{"compound": "CaScCu2Pb2", "space_group": "P-3m1, No. 164", "system": "+1.5% biaxial strain in the (0001) plane", "method": "DFT-LDA", "density of states within about 0.2 eV of the Fermi level [states/eV per atom]": 0.454, "mean in-plane stress, positive in tension [GPa]": 2.267}
{"compound": "BaRhIrAl2", "space_group": "I-4m2", "method": "HSE06 hybrid DFT", "density of states within about 0.2 eV of the Fermi level [states/eV per atom]": 0.149}
{"compound": "trigonal barium disilicide", "system": "+0.75% biaxial strain in the (0001) plane", "method": "rMS-RPBEl", "density of states within about 0.2 eV of the Fermi level [states/eV per atom]": 0.274, "mean Fermi velocity [10⁵ m/s]": 5.610, "energy relative to the unstrained cell [meV/atom]": 1.169, "mean in-plane stress, positive in tension [GPa]": 0.993}
{"compound": "L21 TiNi2In", "method": "LAK", "density of states within about 0.2 eV of the Fermi level [states/eV per atom]": 0.847, "mean Fermi velocity [10⁵ m/s]": 3.064}
{"compound": "CaNi3Al2", "space_group": "P6/mmm, No. 191", "method": "TASK", "density of states within about 0.2 eV of the Fermi level [states/eV per atom]": 0.309}
{"compound": "BaCu2Al", "space_group": "R-3m, No. 166", "system": "+0.75% uniaxial strain along [0001]", "method": "DFT-LDA", "density of states within about 0.2 eV of the Fermi level [states/eV per atom]": 0.511, "mean Fermi velocity [10⁵ m/s]": 5.667, "energy relative to the unstrained cell [meV/atom]": 0.269, "uniaxial stress, positive in tension [GPa]": 0.597}
{"compound": "YNi2Si2", "space_group": "I4/mmm, No. 139", "system": "+2% biaxial strain in the (110) plane, other dimensions held", "method": "DFT (PBEsol)", "density of states within about 0.2 eV of the Fermi level [states/eV per atom]": 0.655, "energy relative to the unstrained cell [meV/atom]": 11.95, "mean in-plane stress, positive in tension [GPa]": 6.185}
{"compound": "nickel germanide", "space_group": "Pmmn, No. 59", "system": "on the lattice of NiSi", "method": "SCAN+rVV10", "density of states within about 0.2 eV of the Fermi level [states/eV per atom]": 0.251, "mean Fermi velocity [10⁵ m/s]": 6.836}